Simulation summary

With r2SCAN, we obtain for the trihafnium tetranitride (201) surface (No. 12) (outermost layer N, subsurface Hf) a tensile surface stress averaged over directions of 2.0 N/m.
With r2SCAN on a learned potential's paths, we obtain for O migration by the vacancy mechanism in orthorhombic CaZrO3 (Pnma) (charge: -2, path: the easiest that leads in all three directions) a migration barrier in all three directions of 0.63 eV.
With HSE06, we obtain for a Fe–Ga defect pair (Fe_{Ga}–Gaᵢ) in wurtzite gallium(III) nitride (remark: Fe_Ga–Ga_i(+3) has rearranged away from the named sites) a binding energy (positive if they attract) (Fe_Ga(0) + Ga_i(+3) → Fe_Ga–Ga_i(+3)) of 1.38 eV.
With r2SCAN, we obtain for the W₂ZnLa₂Ba₂O₁₂ (101̄7) surface (No. 148) (outermost layer O, subsurface O, O and O) a filled surface states above valence top of 0.44 eV and a tensile surface stress averaged over directions of 0.6 N/m.